First-principles data

| crystal | symmetry | system | method | remark | result |
|---|---|---|---|---|---|
| Cd2HgZn3S6 | No. 156 | (10-10) biaxial strain, ε = +1% | DFT-PBEsol | - | E_strained − E_unstrained 1.442 meV/atom; half-trace of the in-plane stress tensor (compression negative) 1.049 GPa |
| Rb2PtSe2 | No. 71 | (100) biaxial strain, ε = +2.4% | DFT-PBEsol | without LO-TO splitting | highest-frequency Γ mode without LO–TO splitting 218 cm⁻¹ |